Simulation summary

Within HSE06 hybrid DFT, Ru substituting for V in V3Co [Pm-3n] (1 in 24) is found to have a substitution energy E$_{sub}$ of -0.04 eV.

The Se$_{Cl}$ defect in tetragonal Rb$_{2}$GeCl$_{4}$Br$_{2}$ [I4/mmm, tetragonal] (1-in-16 replacement) was studied in PET-OMat-S (machine-learned potential), where its substitution energy E$_{sub}$ equals 2.56 eV.

The Al$_{Co}$ defect in tetragonal V$_{2}$CoGa [P4/mmm, tetragonal] (1-in-8 replacement) was studied in PET-OMat-S (machine-learned potential), where its substitution energy E$_{sub}$ equals -0.05 eV.

The Mo$_{Sn}$ defect in delta-AuSn (1-in-16 replacement) was studied in SevenNet-l3i5 (machine-learned potential), where its substitution energy E$_{sub}$ equals 2.84 eV.

Within HSE06 hybrid DFT, the Mo$_{V}$ defect in orthorhombic MgVO$_{3}$ [Cmcm, orthorhombic] (1-in-6 replacement) (remark: doubtful: it includes the strain energy of another functional's geometry) is found to have a substitution energy E$_{sub}$ of 3.40 eV.

Mo substituting for Ru in Lu2Ru2O7 [Fd-3m] (1 in 8) was studied in r2SCAN+rVV10, where its substitution energy E$_{sub}$ equals -2.75 eV.

Within DFT (PBEsol), the Ir$_{W}$ defect in monoclinic tungsten diphosphide (1-in-12 replacement) is found to have a substitution energy E$_{sub}$ of 0.90 eV.

Within MS-B86bl, Br substituting for Te (site 3 of 3) in Mo4S2Se3Te3 [P1] (1 in 6) (remark: doubtful: it includes the strain energy of another functional's geometry) is found to have a substitution energy E$_{sub}$ of 1.00 eV.

Within r2SCAN+rVV10, the Sb$_{Sn}$ defect (next to 5 S and 1 Te) in monoclinic Sn$_{4}$S$_{6}$SeTe [Cm, monoclinic] (1-in-8 replacement) (remark: doubtful: it includes the strain energy of another functional's geometry) is found to have a substitution energy E$_{sub}$ of 0.99 eV.

The Li$_{Co}$ defect in PdCoO$_{2}$ delafossite (1-in-7 replacement) was studied in r2SCAN meta-GGA, where its substitution energy E$_{sub}$ equals -0.06 eV.

Within r2SCAN+rVV10, the Mo$_{Ag}$ defect in tetragonal silver indium sulfide (1-in-8 replacement) is found to have a substitution energy E$_{sub}$ of 2.63 eV.

The Hf$_{Ti}$ defect in cubic TiW$_{7}$ [Im$\bar{3}$m, cubic] (1-in-4 replacement) was studied in HSE06 hybrid DFT, where its substitution energy E$_{sub}$ equals 0.79 eV.

Within vdW-DF2, the Ni$_{Pt}$ defect (4-fold site) in orthorhombic Ca$_{2}$TaPt$_{3}$Si$_{4}$ [C222, orthorhombic] (1-in-9 replacement) is found to have a substitution energy E$_{sub}$ of 0.97 eV.

The Ga$_{Zn}$ defect in cubic ZnInSn [F$\bar{4}$3m, cubic] (1-in-8 replacement) was studied in vdW-DF3-opt2 (remark: doubtful: it includes the strain energy of another functional's geometry), where its substitution energy E$_{sub}$ equals 0.08 eV.

The Ga$_{Sn}$ defect in tetragonal Rh$_{3}$BSn [I4/mcm, tetragonal] (1-in-6 replacement) was studied in DFT (PBEsol), where its substitution energy E$_{sub}$ equals 0.05 eV.

C substituting for N (site 4 of 7) in Sc4Al3N7 [Cm] (1 in 21) was studied in HSE06 hybrid DFT, where its substitution energy E$_{sub}$ equals 4.67 eV.

Within HSE06 hybrid DFT, the Li$_{Ga}$ defect in hexagonal Mo$_{2}$Ga$_{2}$C [P6$_{3}$/mmc, hexagonal] (1-in-16 replacement) is found to have a substitution energy E$_{sub}$ of 1.19 eV.

Within PET-OMAD-S (machine-learned potential), Pd substituting for Au in AuAg2Sn [I-4m2] (1 in 8) is found to have a substitution energy E$_{sub}$ of -0.52 eV.

Within r2SCAN+rVV10, the Rh$_{Si}$ defect in β-yttrium pyrosilicate (1-in-6 replacement) is found to have a substitution energy E$_{sub}$ of 9.59 eV.

Within HSE06 hybrid DFT, the S$_{Cl}$ defect in orthorhombic SrO$_{6}$Cl$_{2}$ [Fdd2, orthorhombic] (1-in-8 replacement) (remark: doubtful: it includes the strain energy of another functional's geometry) is found to have a substitution energy E$_{sub}$ of -4.05 eV.

Within MACE-MPA-0 (machine-learned potential), the N$_{S}$ defect (3-fold site) in rhombohedral Hf$_{5}$S$_{8}$ [R$\bar{3}$m, rhombohedral] (1-in-16 replacement) is found to have a substitution energy E$_{sub}$ of 0.15 eV.

Within HSE06 hybrid DFT, the Zr$_{Y}$ defect in tetragonal Mg$_{2}$Y [I4$_{1}$/amd, tetragonal] (1-in-8 replacement) is found to have a substitution energy E$_{sub}$ of 0.69 eV.

Within DFT (PBEsol), Pd substituting for Co in L12 TiCo3 [Pm-3m] (1 in 24) (remark: doubtful) is found to have a substitution energy E$_{sub}$ of -0.25 eV.

Within r2SCAN meta-GGA, the Sn$_{Si}$ defect (site 13 of 13) in monoclinic Ge$_{2}$Si$_{13}$C [Cm, monoclinic] (1-in-39 replacement) is found to have a substitution energy E$_{sub}$ of 0.62 eV.